When InAuSn (#139) is calculated with DFT-HSE06 (remark: without LO-TO splitting), the highest phonon wavenumber at q = 0 (without LO–TO splitting) is 151 cm^-1.
When α-oxygen (O) (P = 1.5 GPa) is calculated with DFT (LDA) (remark: without LO-TO splitting), the highest phonon wavenumber at q = 0 (without LO–TO splitting) is 1606 cm^-1.
We ran DFT-HSE06 on HfZr3P2 (I4mm) (remark: without LO-TO splitting) and found that its highest phonon wavenumber at q = 0 (without LO–TO splitting) is 345 cm^-1.
We ran PET-OMat-S (machine-learned potential) on CoPd$_{5}$ (#189) (under biaxial strain of +2.25% in the (10$\bar{1}$0) plane, other dimensions fixed) (remark: without LO-TO splitting) and found that its highest phonon wavenumber at q = 0 (without LO–TO splitting) is 188 cm^-1.
We ran MACE-MPA-0 (machine-learned potential) on Sr$_{2}$Au$_{3}$Ge (#166) (under biaxial strain of +0.75% in the (0001) plane) (remark: without LO-TO splitting) and found that its highest phonon wavenumber at q = 0 (without LO–TO splitting) is 121 cm^-1.
When Na$_{2}$SrPbI$_{6}$ (#146) is calculated with DFT-PBEsol (remark: without LO-TO splitting), the highest phonon wavenumber at q = 0 (without LO–TO splitting) is 141 cm^-1.
We ran DFT-PBEsol on PbZn3Te4 (R3m) (on the lattice of HgZn3Te4) (remark: without LO-TO splitting) and found that its highest phonon wavenumber at q = 0 (without LO–TO splitting) is 203 cm^-1.
When Cs$_{4}$Mg$_{2}$SnSi (#38) is calculated with LC-ωPBE+SOC (remark: without LO-TO splitting), the highest phonon wavenumber at q = 0 (without LO–TO splitting) is 384 cm^-1.
When SnC6Si (P3m1) is calculated with DFT-r2SCAN (remark: without LO-TO splitting), the highest phonon wavenumber at q = 0 (without LO–TO splitting) is 1186 cm^-1.
When KLiCu$_{2}$Br$_{4}$ (#23) (uniaxially strained by -1% along [010]) is calculated with HISS (remark: without LO-TO splitting), the highest phonon wavenumber at q = 0 (without LO–TO splitting) is 310 cm^-1.
We ran vdW-DF-cx on Y$_{2}$ZnIn (#123) (remark: without LO-TO splitting) and found that its highest phonon wavenumber at q = 0 (without LO–TO splitting) is 158 cm^-1.
We ran DFT-r2SCAN on ZnAl2SiN4 (Pm) (remark: without LO-TO splitting) and found that its highest phonon wavenumber at q = 0 (without LO–TO splitting) is 955 cm^-1.
We ran DFT-PBEsol on rhombohedral BFO (under biaxial strain of -2% in the (0001) plane) (remark: without LO-TO splitting) and found that its highest phonon wavenumber at q = 0 (without LO–TO splitting) is 584 cm^-1. In the lab, unstrained BiFeO3 (rhombohedral R3c) shows a highest zone-centre phonon of 525 cm⁻¹ (bulk sample, E mode, Raman spectroscopy).
We ran DFT-HSE06 on Rb$_{2}$MnCl$_{5}$Br (#107) (remark: without LO-TO splitting) and found that its highest phonon wavenumber at q = 0 (without LO–TO splitting) is 352 cm^-1.
When AcAgOTe (#129) is calculated with DFT-HSE06 (remark: without LO-TO splitting), the highest phonon wavenumber at q = 0 (without LO–TO splitting) is 400 cm^-1.
When NaSnN (#186) is calculated with rev-vdW-DF2 (remark: without LO-TO splitting), the highest phonon wavenumber at q = 0 (without LO–TO splitting) is 512 cm^-1.